First-principles data

| Compound | Space group | Case | Theory | Remark | Result |
|---|---|---|---|---|---|
| 4H-SiC | No. 186 | $\mathrm{Mg_{Si}}$ center, Wyckoff 2a site with 4 C neighbours, mean distance 1.88 Å, chemical potentials set to the elemental phases | hybrid DFT (HSE06) | not checked against measurements | formation energy E$_{f}$ of the defect with charge +1 for a Fermi level at the top of the valence band 4.70 eV |
| alpha-quartz GeO$_{2}$ | - | nearest-neighbor $\mathrm{F_{O}}$–$\mathrm{V_{Ge}}$ pair, most stable geometry for each charge state | hybrid DFT (HSE06) | not checked against measurements | relaxation volume in charge state -1 with the Fermi level at the valence band maximum -13.6 Å³; ΔV$_{rel}$ (q = -1, E$_{F}$ = E$_{C}$) -22.6 Å³; gradient of formation energy against tensile biaxial strain, (001) plane, charge -1, p-type limit (E$_{F}$ at VBM) 92 meV/%; rate of change of the formation energy with uniaxial-stress tensile strain along [100], q = -1, Fermi energy at the valence band edge, lowest value over orientations -24 meV/%; formation energy change per unit tensile strain under [100] uniaxial stress, highest value over orientations, q = -1, E$_{F}$ at the valence band maximum 116 meV/% |
| Cu$_{2}$O(100) with 5.6 bridging OH/nm² (model of native copper oxide) | - | reaction Ru(tmm)(CO)3 → Ru(tmm)(CO)2* + CO (Ru(tmm)(CO)3 = tricarbonyl(trimethylenemethane)ruthenium) at a full inhibitor layer of aniline (bound by aniline + OH* → C6H6N* + H2O; 4.2 per nm²), less one molecule per cell,, cell footprint 1.43 nm², gas pressure set to 10 Pa | transition-state theory on HSE06-D3(BJ)//r2SCAN+rVV10 | not checked against measurements; from a constrained structure, not a true saddle; with estimated vibrations | Arrhenius activation energy E$_{a}$ with the adsorbed state as initial state, T = 250 °C 2.35 eV; log10 k$_{fwd}$ (k$_{fwd}$ in s⁻¹, adsorbed reactant) at 250 °C -10.3; log10 k$_{r}$ (reverse reaction, k$_{r}$ in s⁻¹) at 250 °C 11.9; log10 of the reaction probability per impingement at T = 250 °C -22.4 |
| Hf3Ge2 | P4/mbm | r2SCAN structure | PBEsol + Boltzmann transport with a constant mean free path | the same calculation in r2SCAN missed its lab check | Hall carrier density at 295 K from the absolute value of the average Hall coefficient 3.01 ×10²² cm⁻³; μ$_{Hall}$/ℓ (T = 295 K, MFP ℓ in nm) 1.38 cm²/(V s) |
| CuAl$_{2}$ | No. 140 | $\mathrm{Si_{Cu}}$ center | DFT (r2SCAN) | - | defect relaxation volume (192-site supercell) 4.5 Å³; separation between the defect atom and its nearest Cu neighbour 2.35 Å; Bader charge on the Si point-defect atom -2.13 e |
| a-InGaZnO$_{4}$ (low density, 5.24 g/cc) | - | O atom (bonded to 3 In and 1 Zn; 3.75 Å from the defect) at interstitial H (charge -1; as a hydroxyl; nearest metals Zn at 2.3 Å, Zn at 2.6 Å, In at 2.9 Å, In at 3.0 Å and In at 3.3 Å) | DFT (r2SCAN) | not checked against measurements; a learned potential made the glass; metals trap two of the electrons, and in HSE06 such forms are almost never as stable as charge +1; without the cell's charged background, about 0.2 eV higher per unit of positive charge; with the core hole its sign may differ | ΔE$_{B}$(O 1s, initial state) with respect to the pristine-film O average -0.23 eV; initial-state O 1s core-level binding energy shift relative to the same atom in the defect-free structure 0.14 eV |
| clean Si(001)-(2×1) with a top layer of Sb | - | neutral Sn atom on Si's site, surface cell area 2.36 nm² | HSE06-D3(BJ)//r2SCAN+rVV10 | r2SCAN+rVV10 missed its lab check; includes a rearrangement of the surface | E(layer 3, under a dimer row) − E(layer 9) 0.19 eV |
| tetragonal (P42/nmc) ZrO2 with La on 6.25% of the cation sites, compensating vacancies on 1.56% of the O sites and uncompensated vacancies on 3.12% of the O sites | - | stress-free, one quasi-random Zr30La2O61 cell | r2SCAN+rVV10 | - | volume per cation 34.10 Å³ |
| hydroxylated monoclinic ZrO2(-111), with 4.5 bridging OH per nm² | - | reaction C4H9S* + H2O → BuSH + OH* at a full inhibitor layer of butanethiol (bound by BuSH + OH* → C4H9S* + H2O; 3.0 per nm²), 1.33 nm² cell | ωB97M-V//r2SCAN+rVV10 | r2SCAN+rVV10 missed its lab check on layers' densities and losses | barrier height measured from the adsorbed state 0.74 eV; ΔE$_{TS}$ (vs. separated reactants) -0.19 eV; reaction energy with the products still adsorbed, referenced to the separated reactants -0.48 eV; reaction energy from the separated reactants to the separated products 0.60 eV; desorption energy E$_{des}$ of the gas-phase product 1.08 eV |
| hexagonal CdS | - | $\mathrm{W_{Cd}}$ center, under the most favourable growth conditions for the dopant, Δμ_W = 0 eV and Δμ_Cd = -0.2 eV relative to the elemental phases | r2SCAN+rVV10 with HSE06 band edges | the defect may not keep this charge in a larger cell; an unsure finite-size correction; not checked against measurements | formation energy E$_{f}$ of the defect with charge +4 for a Fermi level at the top of the valence band -0.11 eV |
| aqueous cleavage of the Si-O bond of Si(OH)2-O in the ring Si(OH)2O(SiH2O) (a cluster model of strained SiO2) by F⁻ | - | 1 M etchant, 3 more waters treated explicitly, associative channel | ωB97M-V/SMD//B3LYP-D4 | this method missed its lab check | effective activation Gibbs energy at 25 °C (maximum rise above the lowest preceding minimum, reactants included) 23.4 kJ/mol; base-10 logarithm of the per-bond Eyring rate in s⁻¹ at 25 °C and an etchant concentration of 1 mol L⁻¹ 8.7; log10 of the bimolecular Eyring rate constant per bond (L mol⁻¹ s⁻¹, 25 °C, dilute limit) 8.7 |
| reaction cyclo[C(CCH2)CCHCHCH]* → cyclo[C(C)CCHCHCH]* + CH2* on Ni/Si-terminated NiSi(111) | - | - | rev-vdW-DF2 | this method missed its lab check; the barrier may be too low, as DFT didn't follow the whole path | activation energy from the adsorbed reactant 1.54 eV |
| (001) face of bare monoclinic WO$_{3}$ | - | ordered monolayer of the carboxylic acid C13H10O2 (R-COOH → RCOO* + H*, R = biphenyl-4-yl, H* on a surface anion), coverage 3.69 molecules nm⁻², 2 per surface cell | optB88-vdW on rev-vdW-DF2 geometries | not checked against measurements; protons moved, so the layer isn't quite the equation's product | reaction energy per molecule relative to the uncoated surface and gas-phase molecules (negative = favorable) -2.28 eV |
| GaAs (space group F-43m) doped with Ge to 1.4×10²¹ cm⁻³ (6.25% substitution of Ga) | - | periodically doped with neutral impurities, r2SCAN cell parameters from before doping, excluding SOC | DFT (r2SCAN) | not checked against measurements | impurity potential seen by electrons 0.41 eV from E$_{C}$ at a crystal momentum transfer of 1.11 Å⁻¹ (rms matrix element × V$_{cell}$) 89 eV Å³ |
| a-TiO$_{2}$ with a surface OH coverage of 4.1 per nm² | - | tricarbonyl(trimethylenemethane)ruthenium adsorbed on a full inhibitor layer of aniline (bound by aniline + OH* → C6H6N* + H2O; 2.7 per nm²), cell footprint 1.46 nm², gas pressure set to 10 Pa | transition-state theory on rev-vdW-DF2//r2SCAN+rVV10 | not checked against measurements; one patch of a glass that a learned potential made; with estimated vibrations | log10 of the fractional coverage of physisorbed or chemisorbed intact molecules in equilibrium with the gas at 250 °C, not counting reactions -6.8 |
| Cr(PF$_{3}$)⁻ formation through loss of neutral PF$_{3}$ in DEA to gaseous Cr(PF$_{3}$)$_{2}$ | - | - | B2GP-PLYP-D3(BJ)//ωB97X-D3(BJ) | not checked against measurements; spin-contaminated | thermodynamic threshold energy at 0 K -0.40 eV |